compound & space group & case & functional & remark & result \\
\hline
ThCsS2F & P2_1/m, no. 11 & - & r2SCAN+rVV10 & - & average Bader charge of Cs 0.86 e; average Bader charge of Th 2.49 e; average Bader charge of S -1.28 e; average Bader charge of F -0.79 e \\
Cs2LiHfSb2 & Ibam & 121Sb Mössbauer spectrum & r2SCAN+rVV10 & - & Sb isomer shift relative to InSb 1.30 mm/s; quadrupolar coupling constant at the Sb nucleus -5.37 mm/s; electric field gradient Vzz at Sb 12.2 ×10²¹ V/m²; ηQ(Sb) 0.26 \\
Gd5CoSb2 & Pnma & - & r2SCAN+rVV10 & - & electric field gradient Vzz at Co 5.36 ×10²¹ V/m²; ηQ(Co) 0.50; size of the Co NMR quadrupolar coupling CQ 54.4 MHz; frequency of the uppermost Co NQR line 11.4 MHz; electric field gradient Vzz at Sb 4.07 ×10²¹ V/m²; ηQ(Sb) 0.95 \\
NiIr & Pmma & - & r2SCAN & - & worst-axis ρ0λ 11.2 ×10⁻¹⁶ Ω m² \\
Al4Hf2C5 & R-3m, no. 166 & - & r2SCAN & metallic, and in good metals electrons carry most of the heat & bulk/shear modulus ratio 1.38; longitudinal wave velocity 7.62 km/s; shear wave velocity 4.63 km/s; average acoustic velocity 5.12 km/s; Debye temperature 669 K; κ_min 1.8 W/m·K \\
Co2Sc3Si3 & Cmcm, no. 63 & - & r2SCAN & - & 11 component of the elastic stiffness tensor in Voigt notation 245 GPa; 12 component of the elastic stiffness tensor in Voigt notation 89.0 GPa; 13 component of the elastic stiffness tensor in Voigt notation 50.9 GPa; 22 component of the elastic stiffness tensor in Voigt notation 220 GPa; 23 component of the elastic stiffness tensor in Voigt notation 71.7 GPa; 33 component of the elastic stiffness tensor in Voigt notation 246 GPa \\
CoNbTa & Fmmm, no. 69 & - & r2SCAN & - & shear modulus G 73.5 GPa; Young's modulus of elasticity 199 GPa; Poisson coefficient 0.35; density 12 g/cm³; modulus of hydrostatic compression 223 GPa; elastic anisotropy index Aᵁ 0.58 \\
PuCoPb2O6 & C2/m, no. 12 & - & r2SCAN+U & - & local magnetic moment on Co 2.55 μB; local magnetic moment on Pu 2.09 μB \\
GaNbLa & P4/nmm, no. 129 & - & r2SCAN & - & unscreened plasma frequency 3.45 eV; root mean square (RMS) electron velocity on the Fermi surface 4.62 ×10⁵ m/s; figure of merit ρ0λ 20.4 ×10⁻¹⁶ Ω m²; plasma frequency along the direction where it is lowest 1.97 eV; plasma frequency along the direction where it is highest 3.99 eV; electrical resistivity times electron mean free path (ρ·λ) for transport along the best axis 16.1 ×10⁻¹⁶ Ω m² \\
PtAu3Sn6 & P21/c & - & r2SCAN & - & density of states at the Fermi level with spin-orbit coupling 0.34 per eV per atom \\
Ac2(CN2)Se2 & C2/m & - & r2SCAN & - & N 2p orbital occupancy per atom 3.8; centroid of the occupied N 2p PDOS (E_VBM = 0) -3.62 eV; Se 4p orbital occupancy per atom 4.5; centroid of the occupied Se 4p PDOS (E_VBM = 0) -1.00 eV \\
S24AsI3 & R3m, no. 160 & - & r2SCAN+rVV10 & - & size of the I NMR quadrupolar coupling CQ 1442 MHz; frequency of the uppermost I NQR line 433 MHz \\
Sn3Ni4Sb9 & Cm, no. 8 & - & r2SCAN & - & Ni–Sb nearest-neighbor distance 2.53 Å; Ni–Sn nearest-neighbor distance 2.57 Å \\
Ga3PtSc2YGe2 & Amm2, no. 38 & - & r2SCAN & - & interband ε2 at 3 eV 18; interband ε2 at 5 eV 9.1 \\
Ta2LaO5N & Pc, no. 7 & - & r2SCAN & - & electron effective mass m* 1.20 m_e \\
PdRh6Cr & P4/mmm, no. 123 & - & r2SCAN & - & shear modulus G 135 GPa; Young's modulus of elasticity 341 GPa; Poisson coefficient 0.26; density 11.7 g/cm³; modulus of hydrostatic compression 239 GPa; elastic anisotropy index Aᵁ 0.40 \\
LuCsF4 & Cmcm, no. 63 & - & r2SCAN shifted to the HSE06 gap & - & static refractive index n(0) 1.44; high-frequency dielectric constant ε∞ 2.07; refractive index at 589 nm 1.45; birefringence in the long-wavelength limit 0.014; optical birefringence at 589 nm 0.015; νd 97 \\
AlScBi2O6 & P2_1/c, no. 14 & - & r2SCAN & - & ΔEf -2.38 eV atom⁻¹ \\
SnBiNaS3 & P2_1/m, no. 11 & - & r2SCAN+rVV10 & - & E_above_hull 55 meV per atom; cohesive energy Ec 3.44 eV atom⁻¹; density 4.93 g/cm³; ΔEf with SOC -0.654 eV atom⁻¹ \\
AlMg2Ca3 & Cmmm, no. 65 & - & r2SCAN & - & g(EF) 0.64 per eV per atom \\
AlGa2LaS6 & C2/c, no. 15 & - & r2SCAN & - & size of the Ga NMR quadrupolar coupling CQ 20.8 MHz; frequency of the uppermost Ga NQR line 10.8 MHz; electric field gradient Vzz at Al -1.95 ×10²¹ V/m²; ηQ(Al) 0.51; size of the Al NMR quadrupolar coupling CQ 6.91 MHz; frequency of the uppermost Al NQR line 1.98 MHz \\
platinum monoboride (PtB) & I4/mmm, no. 139 & - & r2SCAN & - & optical absorption per unit volume of a small spherical particle in water between 400 and 700 nm 8.2 μm²/μm³; optical absorption per unit volume of a small spherical particle in water between 700 and 1350 nm 3.6 μm²/μm³ \\
PtNi2Ge4 & R-3m, no. 166 & - & r2SCAN & - & g(EF) 0.31 per eV per atom \\
SnGa3Zn2 & Cmcm, no. 63 & - & r2SCAN & - & spectral width of the hyperbolic regime 0.00 eV; mean ε2 over 800–2500 nm (interband only, no Drude term) 123 \\
AgY6S4 & Cmcm, no. 63 & - & r2SCAN & - & interband ε2 at 0.5 eV 58; interband ε2 at 0.75 eV 33; interband ε2 at 1 eV 25; interband ε2 at 1.25 eV 23; interband ε2 at 1.5 eV 19; interband ε2 at 2 eV 8.0 \\
perovskite holmium orthochromite & - & - & r2SCAN+U & - & electron m* (∥ a) 1.2 m_e; effective electron mass in the c direction 1.2 m_e; effective electron mass in the b direction 1.7 m_e \\
NbCo4Au & F-43m & - & r2SCAN & - & average Bader charge of Nb 1.28 e; average Bader charge of Co -0.12 e; average Bader charge of Au -0.82 e \\
Y6Si2SbTe3 & C2/m & - & r2SCAN+rVV10 & - & interband ε2 at 0.5 eV 0.48; interband ε2 at 0.75 eV 0.30; interband ε2 at 1 eV 1.4; interband ε2 at 1.25 eV 7.0; interband ε2 at 1.5 eV 12; interband ε2 at 2 eV 10 \\
Ir3Rh2Ni & C2/c, no. 15 & - & r2SCAN & - & Ni 3d orbital occupancy per atom 8.7; EF-referenced center of mass of the occupied Ni 3d partial DOS -2.09 eV; Rh 4d orbital occupancy per atom 8.2; EF-referenced center of mass of the occupied Rh 4d partial DOS -3.24 eV; Ir 5d orbital occupancy per atom 7.8; EF-referenced center of mass of the occupied Ir 5d partial DOS -3.79 eV \\
CrKH2F6 & C2/c, no. 15 & - & r2SCAN+U & - & E_above_hull 38 meV per atom; density 2.64 g/cm³ \\
PdHf2N & Cmcm, no. 63 & - & r2SCAN & - & 44 component of the elastic stiffness tensor in Voigt notation 67.8 GPa; 55 component of the elastic stiffness tensor in Voigt notation 102 GPa; 66 component of the elastic stiffness tensor in Voigt notation 48.0 GPa \\
Ir2MgSi2 & I4/mmm, no. 139 & - & r2SCAN & - & mean ε2 over 800–2500 nm (interband only, no Drude term) 18 \\